At the r²SCAN with the coupling to phonons level, LiSn4Se8 (F-43m) shows a Sommerfeld coefficient γ in r2SCAN of 9.44 mJ/(mol K²).
According to r²SCAN with the coupling to phonons, Pt₂LaBa (P2₁/m, #11) has a Sommerfeld coefficient γ in r2SCAN of 5.97 mJ/(mol K²).